First-principles data

ScInGa2N4 (P3m1, trigonal), under an applied pressure of 3 GPa / DFT-PBEsol (remark: without LO-TO splitting) / highest-frequency Γ mode without LO–TO splitting 693 cm-1
CsRbHgGeSe4 (I222, orthorhombic) / DFT-PBEsol / conduction-band effective mass 0.45 m₀
WInO4 (Cmmm, orthorhombic), (001) plane strained biaxially by +2% / DFT-HSE06 / softest optical mode frequency at q = 0 (negative if unstable) 104.7 cm-1
KAlS2 (R-3m, rhombohedral) / DD-r²SCANH / theoretical electronic band gap 4.45 eV
Hf5Pd (P4/mmm) / DFT (LDA) / enthalpy of formation -0.23 eV/atom
Ti2ZrS4Se2 (P3m1), on the lattice of Hf2ZrS4Se2 / LDA (VWN) / theoretical direct band gap 0.163 eV
Hg2Zn2Se3Te (Cm, monoclinic), (001) plane strained biaxially by +2.4% / Stillinger-Weber (force field) / V/N 27.4 A^3/atom
Li2BaSe2 (P-3m1), on the lattice of Li2SrSe2 / DFT-PBEsol / softest optical mode frequency at q = 0 (negative if unstable) 103.6 cm-1 / mean electronic dielectric constant ε_∞ 5.361 / orientationally averaged refractive index in the long-wavelength limit 2.315 / Δn (n_e − n_o) -0.003
In2B4As3N3 (P3m1, trigonal) / DFT-r2SCAN / volumetric mass density 5.993 g/cm^3 / average nearest-neighbour interatomic distance 1.939 Å / a-axis lattice constant 2.840 Å / c 21.41 Å / mean first-shell distance at the N site 1.683 Å
Mg2CdHgSSe3 (Amm2) / SG4 / harmonic average of the effective mass of holes over crystal directions 0.297 m₀ / G_H 14.58 GPa / VRH-averaged elastic modulus E 39.94 GPa / highest zone-center phonon frequency of the computed cell 326.8 cm-1 / excess enthalpy over a mechanical mixture of Amm2 Cd3HgSSe3 and Amm2 Mg3HgSSe3 -1.921 meV/atom / Poisson's ratio (Voigt–Reuss–Hill average) 0.370
Cd3Zn2Al (Cmmm) / DFT-HSE06 / theoretical electronic band gap 0.00 eV
NaLuS2 (R-3m), -3% biaxial strain in the (0001) plane / AM05 / theoretical direct band gap 2.804 eV